We ran HSE06 on Cr in an interstitial position next to substitutional Al in silicon (lowest-energy configuration for each charge state) and found that its (1+/0) defect level above the top of the valence band is 0.29 eV, its pressure dependence of the (+1/0) level above E_V, d(E_T − E_V)/dP is 2 meV/GPa and its ∂(E_CBM − ε(+1/0))/∂P is -20 meV/GPa. When an Al atom (in C3H8AlO2; bonded to 2 O, and to 2 O of the surface) of the adsorbed product of the step O-AlMe(OiPr)* + H2O → O-Al(OH)(OiPr)* + CH4 (earlier: AlMe2(OiPr) monomer binds at O-H and loses Me as CH4) on hexagonal La2O3(0001) hydroxylated to 10.0 OH groups/nm² (adsorbed at a surface density of 0.83 × 10¹⁴ per cm²) is calculated with r²SCAN on r²SCAN+rVV10 geometries (remark: one of several forms of this termination; the surface is metastable, as it has a lower form; the product may have lower forms), the net Bader charge of the aluminum atom in the ground state is 2.47 e. We ran r²SCAN on HSE06 geometries on S incorporated on the As sublattice next to O incorporated on the As sublattice in gallium(III) arsenide (charge +1, spin 1/2, about Cs symmetry, nucleus: As with 4 Ga at 2.45 to 2.46 Å, 6.23 Å from the atom with the most spin, mean of 2 alike) (remark: this charge is never the stable one; rough, as it's sensitive to the k-mesh) and found that its C_Q(⁷⁵As) is -6.70 MHz. When the aqueous equilibrium [WO(OH)3(H2O)2] + C6H8O7 ⇌ [WO(C6H6O7)(OH)(H2O)] + 3 H2O (ligand, in any protonation state: citrate) is calculated with r²SCAN-D4/SMD//B3LYP-D4 with no outer waters (remark: not checked against measurements, and ωB97M-V/SMD's mean absolute error on binding constants is 9.3 log units), the logarithm of the equilibrium constant (log_10 K) at 25 °C is 7.9. We ran RPBE on r²SCAN+rVV10 geometries on a RuAl/Hf0.5Zr0.5O2/RuAl capacitor (polar Pca2_1 (001) film, (110) electrodes, short-circuited) (8 cation planes thick, ordered alloy, CsCl-type RuAl strained to fit the film, abrupt single-domain model, polarization counted from cubic fluorite, with 1/2 O removed for each outermost cation at its top interface, at the bottom electrode) (remark: the same calculation in r2SCAN+rVV10 missed its lab check; includes any change in the interface's bonding) and found that its change in electron Schottky barrier height on polarization reversal (P away from minus toward the electrode) is -0.13 eV. When gaseous InMe2(NH3) (name: amminedimethylindium) is calculated with binary-encounter-Bethe (BEB) theory on G0W0 levels//ωB97X-D3(BJ) (remark: this method missed its lab check), the peak electron-impact TICS is 15.6 Å². We ran r²SCAN+rVV10 on the band of the bend of CH bonded to two C and two Mo (mixed with the bend of CH bonded to two C and Mo; C-C stretch of CH bonded to two C and Mo; the 4th highest in wavenumber of 7 such; 2 modes per cell) at the reacting site after the step RuCp2 → Ru(C5H5)* + C5H5* on bare Mo(110) (1.1 nm² cell) (remark: such values missed their lab check in r2SCAN+rVV10; the product may have lower forms) and found that its intensity-weighted mean harmonic frequency is 1037 cm⁻¹. When the O atom (of those within 4 Å) whose 1s level changes most at an O vacancy (charge 0) in amorphous In-Ga-O with In:Ga = 2:1 is calculated with LAK with a full core hole on r²SCAN geometries (remark: such values missed their lab check; a learned potential made the glass; some sites may ionize in a larger cell; some sites aren't minima in HSE06; some sites include a lasting rearrangement of the glass), the mean shift of the O K-edge absorption onset for the 8 sites coordinated by 3 In and 1 Ga, relative to the same atom in the defect-free structure is -0.35 eV, the ΔE_onset(O K-edge), defect minus pristine at the same atom, mean of 3 sites bonded to 4 In is -0.30 eV, the mean shift of the O K-edge absorption onset for the 5 sites coordinated by 1 In and 2 Ga, relative to the same atom in the defect-free structure is 0.16 eV, the change in centroid energy of an atom's O K-edge absorption on introducing the defect, average of 29 sites is -0.08 eV, the ΔE_centroid (O K-edge XAS, same atom with defect minus without, min over 29 sites) is -0.33 eV and the shift in the center of gravity of the O K-edge absorption spectrum relative to the same atom in the defect-free structure, highest value among 29 sites is 0.19 eV. When an O atom (bonded to 2 In and 1 Zn; to 3 In and 1 Zn without the defect; 1.45 Å from the defect) at interstitial H (charge +1; as a hydroxyl; nearest metals In at 2.5 Å, Ga at 2.6 Å, Zn at 2.6 Å, In at 2.6 Å and In at 2.7 Å) in amorphous multicomponent oxide with In, Ga and Zn cations in a mole ratio of 3:1:1 is calculated with r2SCAN (remark: such values missed their lab check; a learned potential made the glass), the electric quadrupole coupling constant C_Q of the O-17 nucleus is 3.19 MHz and the EFG tensor asymmetry is 0.78. When the aqueous cleavage of the Si-H bond of Si(OSiH3)(SiH3)2-H (a cluster model of silicon's native oxide) by HF with H3O⁺ (associative route in 1 M pre-associated etchant with 3 extra explicit solvent waters) is calculated with ωB97M-V/C-PCM//B3LYP-D4 (remark: this method missed its lab check), the Gibbs free energy of the product complex relative to the separated reactants at 25 °C is -64.8 kJ mol⁻¹. When a vacant Se site next to Cl incorporated on the Se sublattice in 2H-tungsten diselenide in P63/mmc (2H polytype, at the measured lattice, charge -1, Cs symmetry, atom: the defect's Cl, with 3 W as neighbours) is calculated with r2SCAN, the Einstein frequency along the stiffest axis (all other atoms fixed) is 282 cm⁻¹, the single-atom vibrational frequency along the axis of intermediate stiffness with all other atoms frozen is 275 cm⁻¹ and the Einstein-oscillator wavenumber ν̃_E for one atom vibrating along its axis of smallest force constant in an otherwise rigid lattice is 272 cm⁻¹. When Zn5/Al(111) (no reaction with the surface) is calculated with RPBE (remark: the same calculation in r2SCAN+rVV10 missed its lab check; a larger cell may hold a lower, longer shape), the E_upright/heaped − E_flat is 0.23 eV. We ran r²SCAN on r²SCAN+rVV10 geometries on a Pbcn HfO2 (111) slab in vacuum (5 cation layers) (indexed with a = 4.9 Å, b = 5.7 Å, c = 5.2 Å, clean slab biaxially strained by +1.5%) (remark: not checked against measurements; it may have no barrier to the lower form; only metastable) and found that its specific surface energy (mean of both faces, relative to the equally strained crystal) is 1.48 J m⁻², its energy with respect to strain-free monoclinic bulk (P21/c) is 562.8 meV per cation and its absolute value of the vacuum-level discontinuity across the film is 0.00 eV. When an O atom (bonded to 3 Ga; 2.92 Å from the defect) at interstitial H (charge -1; as a hydroxyl; nearest metals Ga at 2.2 Å, In at 2.6 Å, Ga at 2.8 Å, Ga at 2.8 Å and Ga at 3.1 Å) in amorphous In-Ga-O with In:Ga = 1:5 is calculated with HSE06 on r²SCAN geometries (remark: such values missed their lab check; a learned potential made the glass; metals trap two of the electrons, and in HSE06 such forms are almost never as stable as charge +1; includes a lasting rearrangement of the glass), the electric quadrupole coupling constant C_Q of the O-17 nucleus is 4.62 MHz. When an N vacancy with added 2 F (charge +1; 0.2 Å into the Si from the interface; nearest its centre are F at 1.2 Å, F at 1.3 Å and Si at 2.3 Å) in a stack of Si3N4-on-silicon system with (001) substrate orientation is calculated with PBEsol on HSE06 geometries (remark: atoms' shifts narrowly missed their lab check; one small model of the interface), the defect-induced initial-state Si 2p CLS of a single atom at 3.9 Å from the centre of the defect is 0.24 eV, the defect-induced initial-state N 1s CLS of a single atom at 4.0 Å from the centre of the defect is 0.31 eV, the defect-induced initial-state Si 2p CLS of a single atom at 4.0 Å from the centre of the defect is 0.37 eV and the defect-induced initial-state Si 2p CLS of a single atom at 4.1 Å from the centre of the defect is 0.08 eV. We ran PBEsol on wurtzite-type GaN with magnesium substituted on 16.7% and tin on 16.7% of the cation sites (cell and ions relaxed to zero stress, single Ga32Mg8Sn8N48 SQS cell) (remark: not checked against measurements) and found that its ε_⊥^S (static, E ⊥ c) is 11.06 and its c-axis static dielectric constant, strain-clamped is 12.37.